Calculated properties

| compound | case | theory | remark | interlayer binding energy per van der Waals gap [meV/Å^2] |
|---|---|---|---|---|
| a 5-layer stack of BN in Ab Bc Cb Ac Ca stacking | sites lettered from the bottom, anions in capitals | DFT-LDA | not checked against measurements; the LDA lacks long-range dispersion | 10.14 |
| a 3-layer stack of MoS2 in AbA BcB AbA stacking | sites lettered from the bottom, anions in capitals | DFT-LDA | not checked against measurements; the LDA lacks long-range dispersion | 12.70 |
| 4-layer WS₂ with AbA BcB CaC BcB stacking | sites lettered from the bottom, anions in capitals | r2SCAN+rVV10 | not checked against measurements | 22.20 |